{"formula": "aqueous conversion of [Ru(NH2OH)2(H2O)4]³⁺ (octahedral, doublet, ligand bound by 1 O on N and 1 amine N, protonated at O on N and amine N) to [Ru(NH2OH)2(H2O)4]³⁺ (octahedral, doublet, ligand bound by 2 O on N, protonated at amine N ×2)", "case": "ligand, in any protonation state: hydroxylamine", "xc": "r²SCAN-D4/SMD//B3LYP-D4 with no outer waters", "remark": "not checked against measurements", "standard Gibbs energy difference (products − reactants) at 25 °C [kJ mol⁻¹]": -2.0}
{"formula": "conversion of singlet octahedral [InF4(H2O)2]⁻ to singlet trigonal bipyramidal [InF4(H2O)]⁻ in aqueous solution", "case": "water in the balanced reaction taken as liquid", "xc": "r²SCAN-D4/SMD//B3LYP-D4 with no outer waters", "remark": "not checked against measurements", "standard Gibbs energy difference (products − reactants) at 25 °C [kJ mol⁻¹]": 13.9}
{"formula": "aqueous conversion of [Ti(C6H4O2)2(H2O)2] (octahedral, singlet, ligand bound by 4 phenolic O) to [Ti(C6H4O2)(C6H5O2)(OH)(H2O)] (octahedral, singlet, ligand bound by 3 phenolic O and 1 phenolic OH, protonated at coordinated phenolic O)", "case": "balanced by liquid water; ligand, in any protonation state: catecholate", "xc": "ωB97M-V/SMD//B3LYP-D4 with 12 explicit outer waters and a learned potential's vibrations", "remark": "not checked against measurements; unsure by about 10 kJ/mol", "standard Gibbs energy difference (products − reactants) at 25 °C [kJ mol⁻¹]": 20.0}
{"formula": "aqueous conversion of [MoO2(C3H3O4)(OH)(H2O)] (distorted octahedral, singlet, ligand bound by 2 carboxyl O, protonated at carboxyl O) to [MoO2(C3H3O4)(OH)(H2O)] (octahedral, singlet, ligand bound by 2 carboxyl O, protonated at carboxyl O)", "case": "ligand, in any protonation state: malonate", "xc": "LC-ωPBE-D3(BJ)/SMD//B3LYP-D4 with no outer waters", "remark": "not checked against measurements", "standard Gibbs energy difference (products − reactants) at 25 °C [kJ mol⁻¹]": -2.1}